Relaxed structures from a DFT study of Na on Al's site in GaAl3P4 (P-43m)

They can include metastable forms and reference structures, such as a clean host or a free molecule. Learned potentials proposed many of the starting structures, and made any amorphous part.

A periodic cell (Al17Ga6NaP24, charge -2), relaxed in r2SCAN with forces of up to 0.13 eV/Å left:
48
Lattice="-5.4726 -5.4726 5.4726 -5.4726 5.4726 5.4726 -5.4726 0 -10.9453" pbc="T T T"
Al -8.228 -0.04 -8.16
P -9.601 -1.409 -6.81
P -6.944 1.237 -6.743
Al -8.204 -2.792 -5.46
Al -8.218 2.681 -5.482
Ga -5.526 -0.043 -5.448
P -9.482 -4.229 -4.193
P -4.093 1.342 -4.121
P -9.594 1.372 -4.086
P -6.863 -1.407 -4.049
Na -10.957 -2.716 -2.736
Al -5.494 -2.736 -2.688
Al -8.202 0.025 -2.698
Al -2.739 -0.005 -2.736
Al -10.946 2.733 -2.736
P -6.871 -4.117 -1.36
P -4.108 -1.364 -1.35
P -12.3 1.372 -1.388
P -6.802 1.41 -1.376
P -9.578 4.107 -1.368
P -9.46 -1.249 -1.252
Al -8.203 -2.696 0.019
Ga -16.363 -0.04 -0.022
Ga -10.916 0.022 0.01
Ga -5.477 0.013 0.014
Al -8.216 2.739 -0.01
P -12.291 -1.408 1.337
P -6.829 -1.359 1.411
P -1.368 -1.365 1.369
P -9.589 1.418 1.407
P -4.075 1.357 1.359
P -6.84 4.111 1.351
Al -10.921 -2.735 2.695
Al -13.665 -0.04 2.686
Al -8.209 0.032 2.737
Al -5.453 2.739 2.686
Al -5.501 -2.735 2.78
P -6.855 -4.131 4.121
P -9.592 -1.358 4.062
P -6.831 1.423 4.064
P -4.084 4.066 4.05
Al -8.216 -2.695 5.451
Ga -10.945 0.012 5.459
Ga -5.501 0.023 5.458
Al -8.204 2.739 5.484
P -6.961 -1.244 6.718
P -9.62 1.41 6.849
Al -8.219 0.025 8.169

A periodic cell (Al17Ga6NaP24, atomic moments summing to 1 μB), relaxed in r2SCAN:
48
Lattice="-5.4726 -5.4726 5.4726 -5.4726 5.4726 5.4726 -5.4726 0 -10.9453" pbc="T T T"
Al -8.207 -0.02 -8.176
P -6.924 1.288 -6.767
Al -8.204 -2.786 -5.469
Ga -5.503 -0.024 -5.487
Al -8.217 2.685 -5.475
Ga -10.921 5.45 -5.459
P -9.497 -4.184 -4.179
P -6.839 -1.409 -4.096
P -4.107 1.329 -4.104
P -9.595 1.361 -4.083
P -12.317 4.096 -4.094
Al -8.145 0.037 -2.775
Al -5.484 -2.741 -2.709
Na -10.947 -2.534 -2.735
Al -2.738 -0.027 -2.737
Al -10.948 2.735 -2.736
P -4.105 -1.383 -1.36
P -12.298 1.36 -1.388
P -6.81 1.387 -1.368
P -9.578 4.095 -1.378
P -9.326 -1.145 -1.126
Ga -10.984 0.029 0.05
Ga -5.468 -0.012 0
Al -8.214 2.738 -0.017
Al -8.163 -2.801 0.052
P -12.314 -1.407 1.363
P -6.831 -1.366 1.393
P -4.105 1.338 1.377
P -9.572 1.394 1.391
P -6.842 4.089 1.361
Al -10.925 -2.745 2.708
Al -13.687 -0.019 2.706
Al -8.21 0.004 2.736
Al -5.463 2.733 2.711
Al -5.496 -2.747 2.765
P -6.843 -4.143 4.105
P -9.589 -1.367 4.078
P -4.108 -1.409 4.109
P -12.316 1.339 4.098
P -6.846 1.391 4.082
P -4.107 4.065 4.098
Al -8.259 -2.801 5.421
Ga -5.433 0.027 5.423
Ga -10.952 -0.013 5.47
Al -8.205 2.737 5.488
P -7.095 -1.144 6.598
P -9.612 1.389 6.838
Al -8.277 0.04 8.246

A periodic cell (Al17Ga6NaP24, charge +2, atomic moments summing to 0.9 μB), relaxed in r2SCAN:
48
Lattice="-5.4726 -5.4726 5.4726 -5.4726 5.4726 5.4726 -5.4726 0 -10.9453" pbc="T T T"
P -7.063 1.124 -6.608
Al -8.165 -2.701 -5.513
Ga -5.414 -0.055 -5.422
Al -8.258 2.768 -5.427
P -9.368 -4.326 -4.314
P -6.844 -1.387 -4.077
P -9.6 1.365 -4.085
P -4.098 1.36 -4.092
Al -8.152 0.061 -2.767
Na -10.973 -2.758 -2.72
Al -5.465 -2.735 -2.703
Al -2.737 -0.023 -2.736
Al -10.949 2.752 -2.736
P -4.108 -1.362 -1.365
P -12.301 1.368 -1.385
P -6.815 1.395 -1.355
P -9.571 4.09 -1.369
P -9.36 -1.154 -1.15
Ga -5.469 -0.004 -0.005
Ga -10.977 0.056 0.044
Al -8.199 2.741 0
Al -8.161 -2.785 0.052
P -12.289 -1.384 1.361
P -6.83 -1.344 1.384
P -9.565 1.405 1.389
P -4.112 1.367 1.364
P -6.84 4.109 1.364
Al -10.92 -2.738 2.737
Al -5.492 -2.749 2.733
Al -2.792 -0.054 2.692
Al -8.209 0.014 2.73
Al -5.484 2.734 2.708
Al -13.63 -0.049 2.782
P -6.851 -4.113 4.086
P -4.137 -1.392 4.11
P -9.583 -1.343 4.08
P -12.306 1.368 4.11
P -6.859 1.397 4.086
P -4.101 4.083 4.077
Al -8.256 -2.778 5.418
Ga -5.45 0.052 5.423
Ga -5.527 5.426 5.425
Ga -10.946 -0.011 5.471
Al -8.22 2.744 5.468
P -7.049 -1.162 6.63
P -9.603 1.392 6.819
P -6.847 4.09 6.841
Al -8.267 0.058 8.229

A periodic cell (Al17Ga6NaP24, charge +4), relaxed in r2SCAN with forces of up to 0.13 eV/Å left:
48
Lattice="-5.4726 -5.4726 5.4726 -5.4726 5.4726 5.4726 -5.4726 0 -10.9453" pbc="T T T"
P -6.844 -1.261 -9.514
P -7.175 0.665 -6.104
Al -8.247 -2.656 -5.594
Ga -5.001 0.168 -5.58
Ga -10.881 -5.402 -5.438
Al -8.22 2.712 -5.296
P -6.995 -0.983 -4.515
P -9.454 -3.842 -4.005
P -12.059 -1.286 -3.999
P -9.732 1.491 -4.037
Na -12.034 -3.898 -3.089
Al -8.448 -0.064 -2.922
P -10.223 -2.011 -2.794
Al -5.308 -2.629 -2.707
Al -13.612 -0.009 -2.677
Al -2.648 -0.012 -2.709
Al -10.983 2.87 -2.675
Al -5.475 2.729 -2.635
P -6.753 -3.992 -1.432
P -6.931 1.245 -1.43
P -12.311 1.44 -1.369
P -9.427 4.113 -1.413
P -14.95 -1.355 -1.274
P -4.06 -1.273 -1.33
Ga -5.416 0.105 0.01
Al -8.091 2.747 -0.035
Al -7.877 -2.874 0.245
Ga -11.204 0.329 0.293
P -6.772 4.155 1.338
P -12.265 -1.352 1.424
P -6.774 -1.251 1.396
P -9.509 1.449 1.365
P -9.471 -4.003 1.461
P -4.018 1.431 1.476
Al -5.502 -2.794 2.705
Al -2.978 -0.246 2.844
Al -8.206 0.026 2.785
Al -13.62 0.097 2.754
Al -5.431 2.827 2.772
P -6.8 -4.109 4.127
P -6.869 1.472 4.074
P -9.511 -1.375 4.163
P -4.354 -1.44 4.173
Ga -5.527 0.173 5.442
Al -8.092 -2.717 5.522
Ga -10.838 0.052 5.487
Al -8.171 2.804 5.503
P -9.483 1.385 6.87

A periodic cell (Al17Ga6NaP24, charge -1, atomic moments summing to 0.5 μB), relaxed in r2SCAN with forces of up to 0.11 eV/Å left:
48
Lattice="-5.4726 -5.4726 5.4726 -5.4726 5.4726 5.4726 -5.4726 0 -10.9453" pbc="T T T"
Al -8.229 -0.014 -8.183
P -6.955 1.269 -6.738
Al -8.155 -2.729 -5.519
Ga -5.512 -0.016 -5.459
Al -8.237 2.706 -5.474
P -9.364 -4.29 -4.316
P -6.84 -1.396 -4.067
P -4.093 1.343 -4.115
P -9.601 1.359 -4.095
Na -10.868 -2.79 -2.791
Al -10.94 2.741 -2.753
Al -5.478 -2.743 -2.708
Al -8.192 0.022 -2.726
Al -2.736 -0.016 -2.744
P -6.848 -4.112 -1.36
P -4.108 -1.369 -1.363
P -12.286 1.356 -1.413
P -6.815 1.4 -1.382
P -9.587 4.109 -1.372
P -9.428 -1.26 -1.24
Al -8.182 -2.727 0.034
Ga -10.931 0.007 0.001
Ga -5.479 0.005 -0.003
Al -8.213 2.741 -0.017
P -12.298 -1.403 1.34
P -4.09 1.358 1.347
P -6.838 4.105 1.346
P -6.823 -1.362 1.399
P -1.374 -1.363 1.367
P -9.579 1.399 1.382
Al -10.926 -2.743 2.698
Al -13.644 -0.044 2.73
Al -8.209 0.017 2.729
Al -5.464 2.731 2.687
Al -5.485 -2.742 2.759
P -6.86 -4.118 4.098
P -9.593 -1.364 4.058
P -4.129 -1.389 4.112
P -6.841 1.409 4.066
P -4.096 4.072 4.051
Al -8.232 -2.711 5.438
Ga -5.472 5.433 5.426
Ga -10.935 0.001 5.461
Ga -5.508 0.013 5.453
Al -8.208 2.738 5.474
P -6.95 -1.286 6.717
P -9.602 1.394 6.841
Al -8.216 0.005 8.164

A periodic cell (Al17Ga6NaP24, charge +1, atomic moments summing to 1.4 μB), relaxed in r2SCAN:
48
Lattice="-5.4726 -5.4726 5.4726 -5.4726 5.4726 5.4726 -5.4726 0 -10.9453" pbc="T T T"
P -7.076 1.097 -6.598
Al -8.191 -2.726 -5.477
Ga -5.413 -0.065 -5.424
Al -8.262 2.752 -5.425
P -9.473 -4.222 -4.208
P -6.835 -1.399 -4.071
P -9.607 1.365 -4.075
Al -8.158 0.045 -2.757
Al -2.728 -0.014 -2.746
Al -10.958 2.744 -2.724
Na -11.082 -2.721 -2.628
P -4.091 -1.363 -1.367
P -12.312 1.372 -1.371
P -6.803 1.397 -1.373
P -9.561 4.085 -1.371
P -9.393 -1.197 -1.207
Al -8.164 -2.76 0.027
Ga -10.954 0.041 0.026
Ga -5.465 -0.001 -0.014
Al -8.192 2.731 -0.007
P -6.834 4.109 1.35
P -9.562 -4.109 1.369
P -12.296 -1.381 1.354
P -6.822 -1.35 1.377
P -9.565 1.401 1.386
P -4.098 1.368 1.356
Al -10.923 -2.731 2.718
Al -5.493 -2.744 2.733
Al -2.781 -0.064 2.688
Al -13.659 -0.025 2.749
Al -8.198 0.012 2.723
Al -5.471 2.744 2.698
Al -10.932 2.729 2.774
P -6.841 -4.118 4.091
P -4.127 -1.399 4.109
P -9.578 -1.349 4.067
P -12.306 1.355 4.105
P -6.84 1.403 4.067
P -4.097 4.085 4.079
Al -8.237 -2.761 5.417
Ga -5.448 0.046 5.422
Ga -5.486 5.451 5.448
Ga -10.934 -0.008 5.463
Al -8.204 2.733 5.465
P -7.02 -1.179 6.641
P -9.599 1.393 6.824
P -6.836 4.089 6.827
Al -8.246 0.048 8.22

A periodic cell (Al17Ga6NaP24, charge +3, atomic moments summing to 0.5 μB), relaxed in r2SCAN with forces of up to 0.14 eV/Å left:
48
Lattice="-5.4726 -5.4726 5.4726 -5.4726 5.4726 5.4726 -5.4726 0 -10.9453" pbc="T T T"
P -6.802 -1.306 -9.509
Al -8.282 -0.043 -8.055
P -9.6 -1.372 -6.75
P -6.839 1.382 -6.725
Al -8.112 -2.656 -5.478
Ga -10.911 0.134 -5.502
Ga -5.436 0.056 -5.434
Al -8.162 2.784 -5.428
P -6.752 -1.365 -4.084
P -12.115 -1.281 -4.063
P -9.577 1.449 -4.098
P -9.477 -3.914 -4.038
P -4.129 1.412 -4.012
Na -12.134 -3.966 -3.881
Al -8.226 -0.014 -2.917
P -10.402 -2.183 -2.832
Al -13.594 0.013 -2.685
Al -2.714 0.01 -2.677
Al -10.881 2.823 -2.695
Al -5.41 -2.656 -2.642
Al -5.524 2.748 -2.644
P -14.965 -1.358 -1.362
P -12.246 1.412 -1.362
P -6.787 -4.043 -1.311
P -4.056 -1.322 -1.286
P -6.931 1.298 -1.345
P -9.555 4.158 -1.298
Ga -16.326 -0.038 -0.058
Ga -5.432 0.054 0.022
Al -8.178 2.782 0.018
Al -7.912 -2.951 0.368
Ga -11.198 0.331 0.37
P -9.509 1.437 1.449
P -4.059 1.422 1.409
P -6.82 4.147 1.398
P -12.36 -1.307 1.48
P -6.769 -1.292 1.46
Al -5.452 2.784 2.748
Al -5.407 -2.742 2.784
Al -8.191 0.028 2.807
Al -13.707 0.098 2.875
P -6.81 -4.069 4.136
P -9.607 -1.309 4.132
P -6.834 1.439 4.115
Al -8.236 -2.64 5.426
Al -8.156 2.788 5.533
Ga -10.9 0.045 5.563
P -9.487 1.384 6.896

A periodic cell (Al17Ga6NaP24, charge +2, atomic moments summing to 1 μB), relaxed in r2SCAN:
48
Lattice="-5.4726 -5.4726 5.4726 -5.4726 5.4726 5.4726 -5.4726 0 -10.9453" pbc="T T T"
P -6.811 -1.305 -9.496
P -7.049 1.145 -6.516
Al -8.124 -2.612 -5.457
Ga -10.933 -5.404 -5.407
Ga -5.321 0.013 -5.411
Al -8.261 2.773 -5.377
P -6.699 -1.349 -4.113
P -9.597 1.362 -4.037
P -9.256 -3.807 -3.787
Na -11.859 -3.465 -3.422
Al -8.246 -0.175 -2.823
Al -5.395 -2.702 -2.684
Al -2.687 0.02 -2.718
Al -13.74 0.099 -2.653
Al -5.474 2.673 -2.723
Al -10.891 2.794 -2.692
P -9.586 -2.141 -2.146
P -6.901 1.284 -1.409
P -12.306 1.437 -1.36
P -9.501 4.14 -1.357
P -15.042 -1.305 -1.278
P -4.056 -1.31 -1.336
Al -8.231 -2.807 -0.182
Ga -5.476 0.025 0.011
Al -8.139 2.753 -0.027
Ga -11.191 0.299 0.292
P -6.913 -1.37 1.273
P -9.497 -4.055 1.381
P -12.287 -1.387 1.398
P -9.501 1.414 1.381
P -4.095 1.403 1.421
P -6.8 4.126 1.38
Al -5.548 -2.703 2.699
Al -8.195 -0.023 2.724
Al -2.845 -0.07 2.813
Al -5.474 2.787 2.775
Al -13.528 0.013 2.85
P -9.617 -1.352 4.072
P -6.868 1.411 4.089
P -6.823 -4.055 4.157
P -4.196 -1.394 4.16
P -12.147 1.35 4.152
Al -8.302 -2.701 5.413
Ga -10.864 0.013 5.54
Ga -5.471 0.105 5.458
Al -8.176 2.797 5.498
P -7.075 -1.077 6.67
P -9.56 1.449 6.88

A periodic cell (Al35Ga12NaP48, charge -2), relaxed in r2SCAN:
96
Lattice="5.4726 10.9453 5.4726 5.4726 5.4726 -10.9453 -5.4726 10.9453 -5.4726" pbc="T T T"
Al 0.002 13.688 -13.683
Al 2.746 21.899 -13.646
P 1.359 15.061 -12.319
P 4.084 17.785 -12.324
Al 2.737 8.234 -10.952
Ga 0.01 10.945 -10.958
Ga 5.422 10.947 -10.955
Al 2.72 13.684 -10.964
Ga 5.458 16.422 -10.956
Ga -0.054 16.402 -10.937
Al 2.738 19.188 -10.939
Ga 5.466 21.897 -10.944
P 3.995 9.672 -9.684
P 1.354 12.335 -9.588
P 4.099 15.04 -9.584
P 1.364 17.78 -9.589
P 4.124 20.517 -9.558
P -1.383 15.016 -9.542
Al 2.733 10.946 -8.254
Al 0.018 8.196 -8.211
Na 5.482 8.192 -8.194
Al 0.003 13.669 -8.215
Al 5.47 13.664 -8.213
Al 2.727 16.413 -8.224
Al 8.214 16.41 -8.2
Al 5.472 19.147 -8.211
Al 2.742 21.891 -8.211
Al 8.198 21.886 -8.208
P 1.39 9.561 -6.852
P -1.335 12.298 -6.87
P 1.37 20.514 -6.851
P 6.823 20.507 -6.865
P 4.104 12.301 -6.845
P 1.373 15.042 -6.847
P 6.843 15.033 -6.841
P 4.099 17.775 -6.849
P 9.577 17.773 -6.837
P 4.098 23.267 -6.841
P 3.97 6.718 -6.729
P 6.962 9.696 -6.726
Ga 0.002 5.459 -5.456
Al 2.722 8.156 -5.457
Ga -5.423 10.924 -5.489
Ga 0.008 10.919 -5.493
Ga 5.517 10.957 -5.459
Al -2.726 13.627 -5.489
Al 2.74 13.664 -5.483
Al 8.224 13.681 -5.459
Ga -0.011 16.393 -5.475
Ga 5.484 16.417 -5.469
Al 2.74 19.145 -5.481
P -3.983 12.192 -4.223
P 1.348 6.823 -4.064
P -1.336 9.544 -4.116
P 4.106 9.57 -4.119
P 1.365 12.305 -4.11
P 6.843 12.348 -4.063
P -1.385 15.039 -4.106
P 4.102 15.039 -4.112
P 9.583 15.055 -4.104
P 1.379 17.762 -4.122
P 6.857 17.776 -4.102
P 4.119 20.507 -4.119
Al 5.467 8.198 -2.751
Al -2.728 10.92 -2.784
Al 2.729 10.917 -2.751
Al 0.026 19.144 -2.762
Al 0 2.723 -2.722
Al 2.72 5.444 -2.723
Al -0.005 8.197 -2.735
Al -0.013 13.671 -2.743
Al 5.447 13.671 -2.713
Al 2.739 16.399 -2.737
Al 8.195 16.387 -2.695
Al 2.758 21.872 -2.742
P 1.358 4.09 -1.352
P 4.098 6.832 -1.374
P -1.388 6.865 -1.396
P 1.363 9.57 -1.365
P 4.078 12.288 -1.369
P 1.359 15.042 -1.368
P 6.804 15.012 -1.356
P -1.339 17.821 -1.381
P 4.112 17.768 -1.378
P 1.389 20.485 -1.411
Al 2.725 8.191 0.003
Ga 5.471 10.932 0
Al 2.731 13.673 0.001
Al 8.199 13.672 0.013
Al 2.752 19.145 -0.013
P 1.365 6.827 1.366
P 4.098 9.566 1.365
P 1.37 12.304 1.368
P 6.84 12.294 1.377
P 4.093 15.035 1.379
P 1.374 17.794 1.362

A periodic cell (Al35Ga12NaP48, atomic moments summing to 1 μB), relaxed in r2SCAN:
96
Lattice="5.4726 10.9453 5.4726 5.4726 5.4726 -10.9453 -5.4726 10.9453 -5.4726" pbc="T T T"
Al 0.001 13.684 -13.681
P 4.084 12.321 -12.329
P 1.366 15.055 -12.32
Al 2.729 13.691 -10.954
Ga -0.035 16.416 -10.961
Al 2.789 19.107 -10.894
P 3.853 9.799 -9.813
P 1.345 12.339 -9.597
P -1.378 15.033 -9.569
P 4.104 15.04 -9.577
P 1.359 17.769 -9.577
P 4.129 20.525 -9.553
Na 5.465 8.418 -8.209
Al 2.669 10.989 -8.179
Al -0.008 13.684 -8.215
Al 5.473 13.678 -8.209
Al 2.731 16.403 -8.213
Al 0 19.141 -8.209
Al 5.473 19.129 -8.21
Al 2.738 21.881 -8.197
P -1.34 12.297 -6.872
P 6.816 20.519 -6.866
P 3.999 6.777 -6.769
P 1.367 9.557 -6.832
P 4.1 12.315 -6.841
P 1.37 15.039 -6.845
P 6.841 15.038 -6.842
P 4.099 17.77 -6.848
P 1.368 20.51 -6.844
P 4.099 23.264 -6.844
P 7.082 9.798 -6.609
Al 2.712 8.165 -5.452
Ga -5.431 10.942 -5.456
Ga -0.002 10.933 -5.475
Al -2.712 13.627 -5.488
Al 2.727 13.675 -5.467
Al 8.218 13.69 -5.465
Ga 0.006 16.407 -5.475
Ga 5.469 16.405 -5.472
Al 2.74 19.142 -5.48
Al 8.154 19.098 -5.527
Ga 5.462 21.886 -5.479
Ga 5.441 10.978 -5.418
P -4.01 12.257 -4.168
P 1.344 6.818 -4.074
P -1.349 9.552 -4.108
P 4.094 9.557 -4.102
P 1.37 12.3 -4.101
P 6.853 12.336 -4.073
P -1.362 15.031 -4.117
P 4.099 15.038 -4.105
P 9.583 15.053 -4.1
P 1.38 17.774 -4.112
P 6.835 17.765 -4.095
P 4.108 20.507 -4.113
Al -2.733 10.931 -2.768
Al -2.67 16.454 -2.766
Al 0.029 19.155 -2.751
Al 2.735 5.454 -2.736
Al 0.002 8.202 -2.737
Al 2.731 10.926 -2.733
Al 0.003 13.672 -2.737
Al 5.448 13.675 -2.717
Al 2.735 16.404 -2.735
Al 8.2 16.395 -2.709
Al 5.472 19.144 -2.738
Al 2.747 21.876 -2.742
P 1.382 4.077 -1.368
P 4.103 6.828 -1.372
P 1.367 9.563 -1.363
P -1.365 12.299 -1.38
P 4.087 12.298 -1.365
P 1.368 15.039 -1.366
P 6.817 15.022 -1.362
P -1.336 17.813 -1.36
P 4.104 17.773 -1.376
P 1.383 20.506 -1.381
Ga 0.042 5.499 -0.051
Al 2.746 8.201 -0.005
Ga 0 10.936 -0.001
Ga 5.473 10.936 -0.001
Al 2.731 13.669 0.005
Al 8.198 13.671 0.008
Ga 0.014 16.416 0.005
Ga 5.466 16.406 0.006
Al 2.747 19.146 -0.005
P 1.374 6.841 1.37
P 4.109 9.565 1.368
P 1.372 12.296 1.372
P 6.839 12.299 1.373
P 4.1 15.032 1.371
P 1.375 17.79 1.371
Al 2.744 10.928 2.738
Al 5.471 13.667 2.738
Al 2.732 16.402 2.726
P 4.114 12.291 4.103

A periodic cell (Al35Ga12NaP48, charge -1, atomic moments summing to 0.5 μB), relaxed in r2SCAN:
96
Lattice="5.4726 10.9453 5.4726 5.4726 5.4726 -10.9453 -5.4726 10.9453 -5.4726" pbc="T T T"
Al 2.743 21.91 -13.638
P 1.348 15.049 -12.301
P 4.097 17.792 -12.305
Ga 0.002 10.949 -10.952
Al 2.726 8.248 -10.945
Ga 5.415 10.958 -10.942
Al 2.722 13.677 -10.948
Ga -0.046 16.402 -10.916
Ga 5.466 16.413 -10.944
Al 2.74 19.195 -10.93
Ga 5.465 21.894 -10.948
P 4.029 9.641 -9.664
P 1.357 12.319 -9.574
P 6.839 12.305 -9.576
P 4.095 15.042 -9.579
P 1.367 17.785 -9.585
P 6.84 17.782 -9.576
P 4.126 20.524 -9.554
P -1.387 15.012 -9.539
Na 5.558 8.09 -8.266
Al 2.748 10.933 -8.248
Al 0.006 13.676 -8.207
Al 5.47 13.669 -8.213
Al 2.728 16.418 -8.218
Al 8.201 16.404 -8.21
Al 5.471 19.151 -8.208
Al 2.737 21.892 -8.212
Al 8.196 21.886 -8.209
Al 5.471 24.624 -8.21
P 1.383 9.564 -6.854
P -1.352 12.296 -6.855
P 1.366 20.516 -6.853
P 6.818 20.517 -6.86
P 6.954 9.663 -6.759
P 4.106 12.303 -6.849
P 1.372 15.046 -6.84
P 6.837 15.038 -6.84
P 4.098 17.782 -6.845
P 9.555 17.787 -6.85
P 4.095 23.267 -6.841
P 3.983 6.702 -6.74
Al 2.734 8.175 -5.471
Ga 0.018 10.927 -5.485
Ga 5.513 10.942 -5.484
Al -2.701 13.723 -5.519
Al 2.743 13.665 -5.484
Al 8.207 13.675 -5.465
Ga -0.008 16.408 -5.475
Ga 5.478 16.418 -5.468
Al 2.735 19.15 -5.481
P -3.865 12.06 -4.349
P 1.347 6.831 -4.09
P -1.339 9.545 -4.122
P 4.113 9.569 -4.126
P 1.369 12.308 -4.107
P 6.838 12.332 -4.079
P 4.101 15.04 -4.111
P 9.564 15.044 -4.096
P -1.374 15.057 -4.089
P 1.377 17.773 -4.115
P 6.851 17.78 -4.104
P 4.109 20.513 -4.114
Al 2.736 10.916 -2.754
Al 0.009 19.145 -2.761
Al 2.743 21.883 -2.75
Al 2.72 5.46 -2.733
Al -0.001 8.195 -2.727
Al 5.466 8.199 -2.749
Al -2.688 10.883 -2.704
Al -0.006 13.669 -2.74
Al 5.445 13.662 -2.726
Al 2.735 16.4 -2.74
Al 8.175 16.386 -2.7
Al 5.484 19.145 -2.741
P 1.34 4.112 -1.367
P 4.095 6.835 -1.374
P -1.393 6.862 -1.392
P 1.366 9.573 -1.368
P 4.079 12.289 -1.372
P 1.361 15.042 -1.371
P 6.795 15.007 -1.361
P -1.343 17.823 -1.372
P 4.104 17.776 -1.381
P 1.386 20.49 -1.406
Al 2.724 8.193 0.003
Ga 5.468 10.933 -0.005
Al 2.729 13.671 -0.003
Al 8.196 13.675 0.007
Ga 5.466 16.407 0.006
Al 2.742 19.137 -0.008
P 4.097 9.569 1.362
P 6.832 12.301 1.37
P 4.089 15.04 1.372
P 1.368 17.789 1.364
Al 5.466 13.672 2.737
Ga 5.434 10.889 5.417

A periodic cell (Al35Ga12NaP48, charge +1, atomic moments summing to 1.5 μB), relaxed in r2SCAN:
96
Lattice="5.4726 10.9453 5.4726 5.4726 5.4726 -10.9453 -5.4726 10.9453 -5.4726" pbc="T T T"
P 4.085 12.327 -12.329
P 1.363 15.038 -12.306
P 4.099 17.783 -12.317
Al 2.74 13.685 -10.934
Ga 0.014 16.364 -10.89
Ga 5.472 16.419 -10.943
Al 2.769 19.128 -10.903
Ga 5.472 21.89 -10.942
P 3.899 9.788 -9.79
P 1.355 12.324 -9.578
P 4.106 15.049 -9.573
P 1.364 17.776 -9.56
P 6.841 17.781 -9.573
P 4.119 20.525 -9.557
P 6.841 23.264 -9.575
P -1.384 15.008 -9.537
Al 2.691 10.985 -8.161
Al 0.001 13.676 -8.179
Al 5.473 13.686 -8.206
Al 2.74 16.408 -8.199
Al 5.467 19.138 -8.21
Al 0.002 19.155 -8.199
Al 2.735 21.881 -8.201
Al 8.199 21.882 -8.214
Al 5.467 24.619 -8.207
Na 5.366 8.258 -8.138
P 6.814 20.524 -6.86
P 1.353 9.571 -6.829
P -1.366 12.299 -6.844
P 4.102 12.326 -6.832
P 1.371 15.049 -6.834
P 6.839 15.051 -6.842
P 4.097 17.785 -6.84
P 1.366 20.524 -6.836
P 4.096 23.262 -6.84
P 7.02 9.759 -6.662
P 3.894 6.629 -6.632
Al -2.738 8.208 -5.472
Ga -0.007 10.949 -5.456
Al -2.721 13.694 -5.489
Al 2.728 13.685 -5.46
Al 8.2 13.678 -5.479
Ga 0.002 16.424 -5.478
Ga 5.463 16.412 -5.475
Al 8.16 19.118 -5.523
Al 2.736 19.155 -5.473
Ga 5.464 21.889 -5.473
Al 2.688 8.23 -5.416
Ga 5.445 10.979 -5.427
P -3.997 12.207 -4.215
P 1.344 6.821 -4.075
P -1.359 9.56 -4.104
P 4.095 9.579 -4.085
P 1.362 12.319 -4.097
P 6.846 12.333 -4.074
P 9.575 15.039 -4.112
P -1.36 15.05 -4.114
P 4.096 15.051 -4.102
P 1.375 17.783 -4.112
P 6.832 17.782 -4.098
P 4.103 20.523 -4.105
Al -2.696 16.449 -2.764
Al 8.16 16.358 -2.757
Al 0.006 19.152 -2.759
Al 2.742 5.47 -2.727
Al -0.002 8.218 -2.726
Al -2.727 10.923 -2.729
Al 2.717 10.945 -2.726
Al -0.003 13.685 -2.729
Al 5.435 13.671 -2.726
Al 2.731 16.416 -2.736
Al 5.46 19.152 -2.735
Al 2.733 21.885 -2.738
P 1.368 4.099 -1.38
P 4.101 6.845 -1.374
P 1.364 9.574 -1.36
P 4.081 12.306 -1.362
P 6.804 15.019 -1.356
P 1.364 15.054 -1.367
P -1.353 17.807 -1.367
P 4.096 17.787 -1.37
P 1.37 20.503 -1.386
Ga 0.042 5.521 -0.047
Al 2.742 8.212 -0.006
Ga 5.467 10.947 0
Al 2.723 13.68 0.002
Al 8.2 13.67 0.006
Ga 5.455 16.417 0.002
P 1.376 6.855 1.368
P 4.102 9.575 1.362
P 6.84 12.308 1.374
P 4.093 15.047 1.368
Al 2.734 10.934 2.729
Al 5.467 13.68 2.726
P 4.102 12.308 4.091
Ga 5.466 10.927 5.452

A periodic cell (Al17Ga6NaP24, charge +3, net moment 1 μB), relaxed in HSE06:
48
Lattice="-5.4726 -5.4726 5.4726 -5.4726 5.4726 5.4726 -5.4726 0 -10.9453" pbc="T T T"
P -6.806 -1.295 -9.509
Al -8.286 -0.048 -8.041
P -9.615 -1.386 -6.749
P -6.838 1.385 -6.728
Al -8.12 -2.654 -5.474
Ga -10.913 0.131 -5.502
Ga -5.439 0.054 -5.436
Al -8.161 2.779 -5.428
P -6.753 -1.372 -4.074
P -12.11 -1.296 -4.069
P -9.587 1.456 -4.089
P -9.492 -3.91 -4.043
P -4.135 1.41 -4.008
Na -12.138 -3.963 -3.867
Al -8.2 0.016 -2.929
P -10.397 -2.181 -2.837
Al -13.586 0.006 -2.693
Al -2.716 0.012 -2.675
Al -10.889 2.834 -2.692
Al -5.401 -2.661 -2.639
Al -5.523 2.752 -2.638
P -14.955 -1.368 -1.37
P -12.253 1.42 -1.367
P -6.784 -4.05 -1.319
P -4.056 -1.322 -1.285
P -6.929 1.299 -1.347
P -9.554 4.162 -1.3
Ga -16.321 -0.04 -0.064
Ga -5.428 0.06 0.022
Al -8.174 2.786 0.014
Al -7.905 -2.966 0.372
Ga -11.205 0.34 0.372
P -9.499 1.436 1.446
P -4.05 1.418 1.416
P -6.824 4.145 1.403
P -12.359 -1.311 1.481
P -6.765 -1.292 1.456
Al -5.451 2.781 2.745
Al -5.414 -2.752 2.782
Al -8.184 0.028 2.808
Al -13.713 0.102 2.865
P -6.815 -4.072 4.143
P -9.608 -1.302 4.127
P -6.834 1.445 4.115
Al -8.239 -2.636 5.427
Al -8.156 2.791 5.536
Ga -10.903 0.043 5.565
P -9.484 1.38 6.896
